Simulation summary

[r²SCAN+rVV10] regular Hf-O bonding site near the all-amorphous interface of HfO2 on In2O3, 2.0 Å into the amorphous HfO2 from interface 1, total charge 0, reaction: among the atoms of Hf-O + HF, a step that breaks O-H and forms O-H (remark: one path at one site in one model; a more direct path may be much lower; not checked against measurements): energy of the transition state relative to the neutral site alone and HF in the gas = -0.57 eV
[r2SCAN meta-GGA] LiNbO3-type lithium tantalate, Na substitutional on Li (Na_Li) (remark: this charge state isn't settled): distance from the Na atom to its nearest neighbour, O (charge +4) = 2.14 Å, displacement of the Na atom from the lattice site (charge +4) = 1.18 Å, distance from the Na atom to its nearest neighbour, O (charge +3) = 2.12 Å, displacement of the Na atom from the lattice site (charge +3) = 0.87 Å, distance from the Na atom to its nearest neighbour, O (charge +1) = 2.14 Å, displacement of the Na atom from the lattice site (charge +1) = 0.17 Å
[r²SCAN+rVV10] tetragonal (P42/nmc) HfO2:Al with Al at a cation-site fraction of 6.25% and compensating V_O at an O-site fraction of 1.56%, fully relaxed, single Hf30Al2O63 SQS (remark: the tetragonal cell is distorted, and is tetragonal only on average): mean Born effective charge of Al = 3.09 e, mean Born effective charge of Hf = 5.17 e, mean Born effective charge of O = -2.56 e
[transition-state theory on rev-vdW-DF2//r²SCAN+rVV10] methyl-terminated amorphous SiO2 with residual OH (2.8 Si-CH3 and 1.4 OH per nm²), a model of SiOCH, reaction O-H* + CoCp(CO)2 → O-Co(CO)2* + CpH (CoCp(CO)2 = dicarbonyl(cyclopentadienyl)cobalt), 1.45 nm² surface unit cell, gas-phase pressure of 10 Pa (remark: this method missed its lab check on sticking probabilities; one patch of a glass that a learned potential made; the slab may have a lower form): Arrhenius activation energy of the reaction from the adsorbed state (250 °C) = 1.61 eV, log10 of the rate constant of the reaction from the adsorbed state in s⁻¹ (250 °C) = -2.9, log10 of the reverse rate constant in s⁻¹ (250 °C) = 10.5, log10 of the reaction probability per collision (250 °C) = -15.6
[HSE06 hybrid DFT] D022 TaPd3 (I4/mmm), r2SCAN structure: ballistic conductance per area (across the (001) plane) = 0.429 ×10¹⁵ S/m², ballistic conductance per area (across the (100) plane) = 0.508 ×10¹⁵ S/m², ballistic conductance per area (across the (110) plane) = 0.550 ×10¹⁵ S/m², ballistic conductance per area (across the (101) plane) = 0.492 ×10¹⁵ S/m², ballistic conductance per area (across the (111) plane) = 0.536 ×10¹⁵ S/m²
[ωB97M-V//ωB97X-D3(BJ)] reaction RuOF3(g) → RuF3(g) + O(g) (remark: not checked against measurements): bond dissociation energy at 0 K = 3.73 eV
[optB88-vdW//rev-vdW-DF2] HCl adsorbed on NiAl(110) exposing both Al and Ni atoms (remark: the same calculation in rev-vdW-DF2 missed its lab check on binding energies): harmonic free energy of adsorption at 10 Pa (200 °C) = 0.67 eV, harmonic free energy of adsorption at 10 Pa (300 °C) = 0.86 eV, harmonic free energy of adsorption at 10 Pa (400 °C) = 1.04 eV
[r2SCAN meta-GGA] interstitial C at the asymmetric 22° grain boundary (10 -9 -1 7)/(5 -11 6 7) in hcp Ru, site ranked 9 of 101 from the most stable by a learned potential, 0.84 solute atoms per nm² (remark: not checked against measurements; it moved off that site as it relaxed): segregation energy from its most stable site in bulk Ru (negative if bound) = -1.57 eV
[r²SCAN-D4//ωB97X-D3(BJ)] gaseous AsS⁻, triplet, anion of: arsenic monosulfide (remark: the singlet is spin-contaminated, so the true gap is probably about twice this): electronic energy of the singlet relative to the triplet = 0.22 eV
[HSE06 (relaxed in HSE06)] N_O in amorphous In-Ga-Zn-O (In:Ga:Zn = 5:1:3), host O site with Zn/In/Zn/In neighbours originally at 1.99/2.08/2.12/2.19 Å (remark: a learned potential made the glass; not checked against measurements, and a related check on crystals missed; one site in one model; may include the glass's own relaxation): transition level below conduction band (+1/0) = 0.44 eV, transition level above valence band (+1/0) = 1.73 eV
[RPBE//rev-vdW-DF2] cyclo[C(CHCH3)CHCHCHCHCH]* → cyclo[C(CHCH2)CHCHCHCHCH]* + H* on Mo(111): activation barrier from the adsorbed reactant = 0.44 eV
[HSE06 on r²SCAN geometries] amorphous InGaZnO4 (a-InGaZnO4), H atom (neighbours Zn at 1.66 Å (which has 3 O), In at 1.95 Å (4 O); nearest O at 2.75 and 2.78 Å) at an O vacancy holding two H (charge 0; as two H on metals; the missing O was bonded to 3 In and 1 Zn; nearest metals In at 2.1 Å, In at 2.3 Å, Zn at 2.3 Å, In at 2.4 Å and Zn at 2.9 Å) (remark: such values missed their lab check, which had only other elements; a learned potential made the glass; includes a lasting rearrangement of the glass): quadrupole coupling C_Q of ²H = 0.050 MHz, field-gradient asymmetry η = 0.64
[DD-r²SCAN] β-gallium oxide, H-O pair (H_i–O_i), lowest-energy structure taken separately for each charge (remark: not checked against measurements): transition level above valence band (+1/-1) = 3.25 eV, pressure coefficient of the transition level's height above the valence band (+1/-1) = 16 meV/GPa, pressure coefficient of the transition level's depth below the conduction band (+1/-1) = 29 meV/GPa
[HISS] an O vacancy holding one H in amorphous In-Ga-Zn oxide (In:Ga:Zn = 2:1:3) (remark: a learned potential made the glass; not checked against measurements): standard deviation over sites of the reaction energy per H of filling the vacancy from H2 gas (charge 0 when empty and +1 when filled, Fermi level at the conduction band minimum) = 0.47 eV, standard deviation over sites of the reaction energy per H of filling the vacancy from H2 gas (charge +2 when empty and +1 when filled, Fermi level at the conduction band minimum) = 0.49 eV
[HSE06-D3(BJ)//r²SCAN+rVV10] Si(111) whose top-layer Si atoms each carry one H, etch step (*Si)SiF3 + F(g) → *Si• + SiF4(g) (F• breaking the last Si-Si back bond; once the site has reacted with 2 HF), 1.15 nm^2 surface supercell (remark: not checked against measurements): reaction energy (from the separated reactants to the separated products) = -4.38 eV
[r²SCAN ΔSCF on r²SCAN+rVV10 geometries] bare Cu(111), Mo atom (in Cl3MoO; bonded to O and 3 Cl, and to 2 Cu of the surface) of the adsorbed product of the step MoOCl4 → MoOCl3* + Cl*, coverage 1.14 per nm² (remark: not checked against measurements; may be in another magnetic state; the product may have lower forms; less sure for a transition metal in a compound): core-level Mo 3d5/2 binding-energy shift (relative to Mo bonded to O and 4 Cl in gaseous MoOCl4, after adding the adsorbate-free surface's work function) = -6.47 eV, initial-state part of the Mo 3d5/2 shift (relative to Mo bonded to O and 4 Cl in gaseous MoOCl4, after adding the adsorbate-free surface's work function) = -3.15 eV, final-state (screening) part of the Mo 3d5/2 shift (relative to Mo bonded to O and 4 Cl in gaseous MoOCl4, after adding the adsorbate-free surface's work function) = -3.32 eV